1. CuFeVO₅ (copper iron vanadium oxide) (P1̄, no. 2): r2SCAN net moment 0.00 μB/atom
2. BeSiO3 (C2221): r2SCAN0 net moment 0.00 μB/atom
3. Co-Be compound CoBe₃ (I4/mmm, no. 139): r2SCAN net moment 0.00 μB/atom
4. PdSbSe (P2₁3, no. 198): r2SCAN net moment 0.00 μB/atom
5. KEu₂TaO₅ (potassium europium tantalum oxide) (Immm, no. 71): PBE net moment 0.00 μB/atom
6. Ni₃FeS₄ (nickel iron sulfide) (P3̄m1, no. 164): r2SCAN net moment 0.25 μB/atom
7. BaSiTeO6 (P312): HSEsol net moment 0.00 μB/atom
8. Ba₃TeF₄ (P4/mmm, no. 123): r2SCAN+rVV10 net moment 0.00 μB/atom